First-principles data

* Ir(111) with a quarter monolayer of O adsorbed at fcc hollows in a (2×2) pattern, surface Ir atom (bonded to 9 Ir, and to C of the adsorbate; 1.1 Å below the adsorbate-free surface's top heavy atom) beside intact adsorbed hexafluorobutadiene, surface coverage 0.98 nm⁻²: RPBE ΔSCF on r2SCAN+rVV10 geometries (remark: its lab check passed, but had no case like this; at best metastable, as a reacted form is lower; a bond of the surface opens) Fermi-referenced Ir 4f7/2 XPS binding energy calibrated to a single measured peak 60.44 eV, Ir 4f7/2 chemical shift referenced to the substrate's own Ir 4f7/2 line -0.37 eV